{"compound": "Cs12O3Te2", "space_group": "R-3m", "method": "r2SCAN+rVV10", "mean atomic volume [Å³ per atom]": 50.3}
{"compound": "PdMg2GeO6", "space_group": "R3", "method": "r2SCAN+rVV10", "enthalpy of formation [eV atom⁻¹]": -1.98}